DFT results

- TiCo$_{4}$Ge (P-6m2, hexagonal): MACE-MPA-0 (machine-learned potential) formation energy per atom -0.17 eV/atom
- δ-WN (P-6m2), +0.5% uniaxial strain along [1-100]: PBEsol average transverse strain -0.124 %
- In3Ga2P5 (R3m): PBEsol a 4.031 Å, c lattice constant 49.57 Å, D$_{calc}$ 4.563 g cm⁻³, avg. NN distance r$_{NN}$ 2.429 Å, shortest center-to-vertex distance in the In coordination polyhedron 2.503 Å, maximum distance from In to its first-shell neighbors 2.545 Å
- Zn2HfGeO6 (R3): PBE formation energy per atom -2.07 eV/atom